According to PBEsol, substitutional indium on the titanium site (InTi) in AlB2-type TiB$_{2}$ [P6/mmm, hexagonal] (1 in 8) has a N(E) within ~0.4 eV of E$_{F}$ of 0.160 states/eV per atom.

According to vdW-DF-cx, VRh3 [P63/mmc] has a calculated E$_{gap}$ of 0.00 eV.

At the r2SCAN+SOC level, a neutral tungsten monovacancy (VW) in Ir$_{2}$WNb [Pmmm, orthorhombic] (32-atom cell, from the pure elements) (remark: doubtful: it includes the strain energy of another functional's geometry) shows an energy of formation of 2.77 eV.

According to PET-MAD-S 1.6 (machine-learned potential), Sc2BiS [C2/m] has a Hill-averaged shear modulus G$_{H}$ of 47.30 GPa, a Young's modulus (Voigt–Reuss–Hill average) of 118.2 GPa, an isotropic Poisson ratio (VRH) of 0.249, a longitudinal sound velocity v$_{l}$ (polycrystalline) of 4.729 km s⁻¹, an isotropic aggregate V$_{S}$ of 2.733 km s⁻¹ and a Debye characteristic temperature from elastic data of 323.9 K.